Calculated properties

According to optB88-vdW//r²SCAN+rVV10, the reaction O-H* + Ru(cymene)(chd) → O-Ru(cymene)(chd·H)* (Ru(cymene)(chd) = (1,3-cyclohexadiene)(p-cymene)ruthenium) at a full inhibitor layer of (dimethylamino)trimethylsilane (bound by SiMe3(NMe2) + H* → SiC3H9* + C2H7N; 2.8 per nm²), less one molecule per cell, on amorphous SiO2 with 4.1 OH per nm² (1.45 nm² cell) (remark: not checked against measurements; an unconfirmed saddle; one patch of a glass that a learned potential made; the slab has a lower form) has a transition-state energy (relative to the separated reactants) of -0.04 eV, an activation barrier (from the adsorbed state) of 1.16 eV and a shift of the transition-state energy by the inhibitor (inhibited less uninhibited surface, each at its best site) of 0.95 eV.